First-principles data

We ran HSE06 on the N–vacancy pair (N_Si–V_Si) in diamond cubic Si (Fd3̄m, No. 227) (charge 0, spin 1/2, about Cs symmetry, nucleus: Si with 4 Si at 2.36 Å, 3.8 Å from the atom with the most spin) and found that its net spin on the atom (in its Voronoi cell) is 0.036 electrons, its net s spin on the atom (in its PAW sphere) is 0.003 electrons, its net p spin on the atom (in its PAW sphere) is 0.013 electrons and its net d spin on the atom (in its PAW sphere) is 0.001 electrons.
When O-site C (C_O) in ferroelectric orthorhombic HfO₂ (charge +3, spin 1/2, on the O site with 4 Hf at a mean 2.18 Å, about C1 symmetry, nucleus: Hf with 7 O at 2.02 to 2.28 Å, 3.21 Å from the atom with the most spin) is calculated with HSE06 (remark: the electron may be partly the host's own), the net spin on the atom (in its Voronoi cell) is 0.011 electrons, the net s spin on the atom (in its PAW sphere) is 0.001 electrons, the net p spin on the atom (in its PAW sphere) is 0.001 electrons and the net d spin on the atom (in its PAW sphere) is 0.009 electrons.
We ran HSE06 on Al on Si's site next to a vacancy of C in 4H-SiC (P63mc) (4H polytype, charge -2, spin 1/2, on the hexagonal site of Si and the quasi-cubic site of C, about Cs symmetry, nucleus: Si with 4 C at 1.87 to 1.90 Å, 3.13 Å from the atom with the most spin, mean of 2 alike) and found that its net spin on the atom (in its Voronoi cell) is 0.014 electrons, its net s spin on the atom (in its PAW sphere) is 0.001 electrons, its net p spin on the atom (in its PAW sphere) is 0.005 electrons and its net d spin on the atom (in its PAW sphere) is 0.004 electrons.